DFT results

## NH4At (space group Imm2), -1% biaxial strain in the (001) plane
r2SCAN results
min. optical phonon freq. at Γ (imag. as negative): -114.7 1/cm
one-third of the trace of the high-frequency dielectric tensor: 3.103
long-wavelength index of refraction (isotropic average): 1.762

## Ba2InO3Br (space group P4/nmm), -1% biaxial strain in the (001) plane
r2SCAN results
strain component in the direction normal to (001): 1.232 %

## Sc4InAl (space group P-6m2)
LAK results
cell volume per atom: 22.9 Å³/atom

## Gd3Cu2AgO6 (space group C2/m)
HSE06 results
net spin moment: 1.75 μB per atom